Simulation summary

At the DFT (r2SCAN) level, monoclinic Ni5Pt2 (001) (No. 12) shows a work function of 4.82 eV.
At the DFT (LDA) level, trigonal Ni2SnSe3 (01-11) (No. 164) (spin polarisation off) shows a work function of 5.00 eV.
At the r²SCAN+rVV10 level, orthorhombic AuGeTe (010) (No. 31) shows a work function of 4.75 eV.
According to DFT (r2SCAN), tetragonal SrPd2Zn2 (102) (No. 139) has a work function of 3.27 eV.
According to DFT (r2SCAN), tetragonal Ta8Sn (301) (No. 139) has a work function of 4.68 eV.
At the DFT (r2SCAN) level, monoclinic Pd8AgAu2 (010) (No. 12) shows a work function of 5.12 eV.
According to r²SCAN+rVV10, monoclinic PtTe5 (100) (No. 10) has a work function of 4.94 eV.
At the DFT (r2SCAN) level, the (100) surface of orthorhombic ditungsten pentoxide (W2O5) (No. 65) shows a work function of 4.20 eV.
According to DFT (r2SCAN), Mg2Ni3Si Laves phase (10-11) (spin polarisation off) has a work function of 3.43 eV.
According to r²SCAN+rVV10, the (11-20) surface of CaIn2 (P63/mmc) has a work function of 4.10 eV.
According to DFT (r2SCAN), the (31-4) surface of Cu2IrO5 (C2/c) has a work function of 6.06 eV.
According to DFT (r2SCAN), the (221) surface of La3Sn (Pm-3m) has a work function of 2.65 eV.